DFT results

- L10 CdPd: r2SCAN density ρ 10.75 g cm⁻³, cohesive energy of the solid 3.05 eV per atom, total DOS at the Fermi energy 0.23 per eV per atom
- CoMn2 [Pnma, no. 62]: r2SCAN density ρ 7.46 g cm⁻³, cohesive energy of the solid 3.82 eV per atom, total DOS at the Fermi energy 0.19 per eV per atom
- LiMoF4 [Cmmm]: r2SCAN density ρ 4.17 g cm⁻³, cohesive energy of the solid 4.55 eV per atom
- Ir2Ni2W [C2/m, no. 12]: r2SCAN density ρ 17.40 g cm⁻³, cohesive energy of the solid 6.44 eV per atom, total DOS at the Fermi energy 1.09 per eV per atom
- Pr4Ra3O9 [R3, no. 146]: PBEsol density ρ 7.39 g cm⁻³
- ReBiO4 [Cmcm, no. 63]: r²SCAN+rVV10 density ρ 9.69 g cm⁻³, E_hull (compound itself excluded from the hull) 5 meV atom⁻¹, cohesive energy of the solid 5.28 eV per atom, total DOS at the Fermi energy 0.16 per eV per atom
- GaI [Pnma]: r²SCAN+rVV10 density ρ 5.21 g cm⁻³, E_hull (compound itself excluded from the hull) 69 meV atom⁻¹, cohesive energy of the solid 2.54 eV per atom
- VNiNa2F7 [Imma, no. 74]: r2SCAN density ρ 3.50 g cm⁻³, E_hull (compound itself excluded from the hull) 7 meV atom⁻¹, cohesive energy of the solid 4.53 eV per atom
- SnLi2F6 [P-31m, no. 162]: r²SCAN+rVV10 density ρ 4.36 g cm⁻³, E_hull (compound itself excluded from the hull) -82 meV atom⁻¹, cohesive energy of the solid 4.37 eV per atom
- Gd2LuAlS6 [P21/c]: r2SCAN density ρ 5.56 g cm⁻³, E_hull (compound itself excluded from the hull) 22 meV atom⁻¹, cohesive energy of the solid 5.42 eV per atom
- Mg2Si [P31m]: PBE density ρ 2.25 g cm⁻³, cohesive energy of the solid 2.52 eV per atom, total DOS at the Fermi energy 0.32 per eV per atom; vs measured: Mg2Si (cubic, Fm-3m): density 1.94 g/cm³ (298 K)
- CsFrTe [Pnma, no. 62]: r²SCAN+rVV10 density ρ 5.44 g cm⁻³
- TlMn2NaAs2 [P4/nmm, no. 129]: r2SCAN density ρ 5.99 g cm⁻³, E_hull (compound itself excluded from the hull) -5 meV atom⁻¹, cohesive energy of the solid 3.06 eV per atom
- MoCaN2 [P6_3mc, no. 186]: r2SCAN density ρ 6.04 g cm⁻³, E_hull (compound itself excluded from the hull) 35 meV atom⁻¹, cohesive energy of the solid 5.37 eV per atom
- AlCa3 [P6_3/mmc, no. 194]: r2SCAN density ρ 1.92 g cm⁻³, E_hull (compound itself excluded from the hull) 72 meV atom⁻¹, cohesive energy of the solid 2.56 eV per atom, total DOS at the Fermi energy 0.99 per eV per atom; vs measured: AlCa3 (amorphous): density 1.8 g/cm³
- Li13Ga5 [P-3m1]: PBE density ρ 2.55 g cm⁻³, E_hull (compound itself excluded from the hull) 7 meV atom⁻¹, cohesive energy of the solid 2.14 eV per atom, total DOS at the Fermi energy 0.38 per eV per atom
- La4O3N2 [Cmcm, no. 63]: PBE density ρ 6.51 g cm⁻³, E_hull (compound itself excluded from the hull) 64 meV atom⁻¹, cohesive energy of the solid 6.50 eV per atom
- Rb4Mn3F11 [P4mm]: r²SCAN+U density ρ 3.91 g cm⁻³, E_hull (compound itself excluded from the hull) 42 meV atom⁻¹
- Co2Cs8S5Br3 [Cm, no. 8]: r2SCAN density ρ 3.73 g cm⁻³, E_hull (compound itself excluded from the hull) 62 meV atom⁻¹, cohesive energy of the solid 3.19 eV per atom
- CoBe2O3 [Cmc2_1, no. 36]: r²SCAN+U density ρ 4.20 g cm⁻³, E_hull (compound itself excluded from the hull) 24 meV atom⁻¹
- Ce4Na5Cs7F24 [R3m, no. 160]: r²SCAN+U density ρ 4.40 g cm⁻³, E_hull (compound itself excluded from the hull) 30 meV atom⁻¹
- InMnCaO4 [C2, no. 5]: r2SCAN density ρ 5.51 g cm⁻³, E_hull (compound itself excluded from the hull) 30 meV atom⁻¹, cohesive energy of the solid 5.07 eV per atom
- LiH [I-43d, no. 220]: PBE density ρ 0.68 g cm⁻³, E_hull (compound itself excluded from the hull) 109 meV atom⁻¹, cohesive energy of the solid 2.25 eV per atom; vs measured: LiH (Fm-3m): density 0.78 g/cm³ (288 to 293 K), cohesive energy 112.1 kcal/mol, or 2.431 eV per atom (atomization energy per formula unit)
- VPO4 [I-4, no. 82]: PBE density ρ 2.31 g cm⁻³, E_hull (compound itself excluded from the hull) 45 meV atom⁻¹, cohesive energy of the solid 5.72 eV per atom
- AlEu2F7 [P-1, no. 2]: PBE density ρ 5.21 g cm⁻³, E_hull (compound itself excluded from the hull) 36 meV atom⁻¹, cohesive energy of the solid 5.18 eV per atom
- TlHgCl3 [Pnma]: r²SCAN+rVV10 density ρ 6.33 g cm⁻³, E_hull (compound itself excluded from the hull) -15 meV atom⁻¹, cohesive energy of the solid 2.43 eV per atom
- LiMgAs [F-43m]: r²SCAN+rVV10 density ρ 3.03 g cm⁻³, E_hull (compound itself excluded from the hull) -90 meV atom⁻¹, cohesive energy of the solid 3.05 eV per atom
- PdAg2Br6 [P-31m, no. 162]: r²SCAN+rVV10 density ρ 5.87 g cm⁻³, E_hull (compound itself excluded from the hull) 19 meV atom⁻¹, cohesive energy of the solid 2.54 eV per atom
- MnLi2F4 [P1, no. 1]: r2SCAN density ρ 3.19 g cm⁻³, E_hull (compound itself excluded from the hull) 53 meV atom⁻¹, cohesive energy of the solid 4.41 eV per atom
- GaCu4Ca [P-6m2, no. 187]: r2SCAN density ρ 6.58 g cm⁻³, E_hull (compound itself excluded from the hull) 0 meV atom⁻¹, cohesive energy of the solid 3.63 eV per atom, total DOS at the Fermi energy 0.34 per eV per atom
- Cr2MnNiO6 [R3, no. 146]: r²SCAN+U density ρ 5.41 g cm⁻³, E_hull (compound itself excluded from the hull) 9 meV atom⁻¹
- MgSr2Li [Fm-3m, no. 225]: r2SCAN density ρ 2.27 g cm⁻³, E_hull (compound itself excluded from the hull) 27 meV atom⁻¹, cohesive energy of the solid 1.73 eV per atom, total DOS at the Fermi energy 1.02 per eV per atom